Calculated properties

| formula | case | theory | remark | result |
|---|---|---|---|---|
| a-InZnO (In:Zn = 1:2) | Zn atom (bonded to 4 O at 1.90 to 2.00 Å), defect-free quenched configuration #6 | HSE06 on r²SCAN geometries | such values missed their lab check; a learned potential made the glass | C_Q(⁶⁷Zn) 25.3 MHz |
| the gas-phase ligand exchange Nb(CH3)Cl4 + Al(CH3)3 → Nb(CH3)2Cl3 + Al(CH3)2Cl | - | collision theory for hard spheres 5 Å across | not checked against measurements; no saddle was found, and the real rate may be far lower; one step's saddle wasn't found in DFT | upper-bound log₁₀[k_∞(100 °C)/(cm³ molec⁻¹ s⁻¹)] -9.5; upper-bound log₁₀[k_∞(200 °C)/(cm³ molec⁻¹ s⁻¹)] -9.5; upper-bound log₁₀[k_∞(300 °C)/(cm³ molec⁻¹ s⁻¹)] -9.4; upper-bound log₁₀[k_∞(400 °C)/(cm³ molec⁻¹ s⁻¹)] -9.4 |